Computed values

compound  system  method  remark  result
HfO2/SiO2/Si(001)  Hf atom (bonded to 5 O at 1.98 to 2.29 Å; 2.1 Å from the defect's centre; 1.2 Å into the amorphous HfO2 from the SiO2/HfO2 interface nearest the channel's upper face) at an O vacancy (charge 0; 2.7 Å into the amorphous HfO2 from the SiO2/HfO2 interface nearest the channel's upper face) in a stack  HSE06  one small model of the interface  IAO partial charge on Hf in the ground state 1.37 e
amorphous InGaO_x (In/Ga = 1/5)  O atom (bonded to 2 Ga; 2.90 Å from the defect) at an O vacancy holding one H (charge -1; as H on metal; the missing O was bonded to 1 In and 2 Ga; nearest metals Ga at 1.4 Å, Ga at 1.6 Å, In at 2.4 Å, Ga at 2.9 Å and Ga at 3.4 Å)  r²SCAN  such values missed their lab check; a learned potential made the glass; metals trap two of the electrons, and in HSE06 such forms are almost never as stable as charge +1  ¹⁷O quadrupole coupling constant (C_Q) 4.13 MHz; quadrupole asymmetry parameter η 0.71